Calculated properties

| Compound | Method | Result |
|---|---|---|
| AlGaAs2(100) [zincblende (110)] on top of PbZrO3(001) | r²SCAN+rVV10 with HSE06 band edges | valence band step from PbZrO3 to AlGaAs2 2.69 eV; conduction band step from PbZrO3 to AlGaAs2 0.91 eV |
| AgAlTe2(101) on top of Bi2O2Te(101) | r²SCAN+rVV10 with HSE06 band edges | valence band step from Bi2O2Te to AgAlTe2 0.18 eV |
| BaO2(001) on top of RuP2(101) | r²SCAN+rVV10 with HSE06 band edges | valence band step from RuP2 to BaO2 -0.60 eV; conduction band step from RuP2 to BaO2 2.21 eV |
| Si(111) on top of InVO4(010) | r²SCAN+rVV10 with HSE06 band edges | valence band step from InVO4 to Si 2.52 eV; conduction band step from InVO4 to Si -1.01 eV |